DFT results

crystal	case	functional	remark	segregation energy from layer 9 to layer 4 (beneath a dimer row), negative if favorable [eV]
clean Ge(001)-(2×1)	neutral S atom on Ge's site, 1.28 nm² surface cell	r²SCAN+rVV10	this method missed its lab check; includes a rearrangement of the surface; may include the trapping of the dopant's carrier	-1.38
clean Si(001)-2×1, strained by +3.0% in its plane	neutral Bi atom on Si's site, 2.51 nm² cell	rev-vdW-DF2//r²SCAN+rVV10	r2SCAN+rVV10 missed its lab check; a bare dimer is flat rather than buckled in some state; includes a rearrangement of the surface; its electronic state is in doubt; on this stretched face a flat dimer may be lower; the reference has a trapped carrier, so it depends on that one's depth	-0.50